First-principles data

| Formula | Symmetry | Case | Theory | Result |
|---|---|---|---|---|
| CsClF6 | R-3, no. 148 | +1.6% biaxial strain in the (0001) plane | DD-RSH-CAM+SOC | calculated smallest direct gap 7.106 eV |
| Ni2AuIn3 | Cmmm, no. 65 | - | MACE-MPA-0 (machine-learned potential) | shear modulus (Hill average) 38.05 GPa; Young's modulus (Hill average) 99.70 GPa; Poisson's ratio (Hill average) 0.310; longitudinal speed of sound in a polycrystal 3.836 km/s; transverse speed of sound in a polycrystal 2.012 km/s; elastic Debye temperature 249.3 K |
| xenotime YPO4 | I41/amd, no. 141 | - | PET-OMAD-S (machine-learned potential) | elastic constant C44 72.04 GPa; Poisson's ratio (Hill average) 0.301; longitudinal speed of sound in a polycrystal 7.327 km/s; transverse speed of sound in a polycrystal 3.905 km/s; elastic Debye temperature 569.2 K |
| InGa2B2As5 | R3m, no. 160 | - | DFT (r2SCAN) | lowest optical phonon at the zone centre (negative if imaginary) 41.19 cm⁻¹ |